Computed values

Ag4Ni4Bi (I4/mmm, No. 139), on the lattice of Ag4Cd4Bi by HSE06 → density of states within about 0.2 eV of the Fermi level 0.339 states/eV per atom, spin polarisation near the Fermi level -5.52 %, largest spin moment on one atom 1.046 μB
Hf2FeCu (P4/mmm, No. 123) by HISS → density of states within about 0.2 eV of the Fermi level 0.448 states/eV per atom, mean Fermi velocity 4.068 10⁵ m/s, shear modulus (Hill average) 94.58 GPa, Young's modulus (Hill average) 236.3 GPa, elastic constant C11 280.6 GPa, elastic constant C12 75.32 GPa
CuS (C2/m, No. 12) by r²SCAN → density of states within about 0.2 eV of the Fermi level 0.343 states/eV per atom, mean Fermi velocity 4.851 10⁵ m/s
Zr4PbC2Se (P-6m2, No. 187), on the lattice of Zr4SnC2Se by r²SCAN → density of states within about 0.2 eV of the Fermi level 0.332 states/eV per atom, shear modulus (Hill average) 93.96 GPa, Young's modulus (Hill average) 232.8 GPa, elastic constant C11 266.7 GPa, elastic constant C12 84.98 GPa, elastic constant C13 90.77 GPa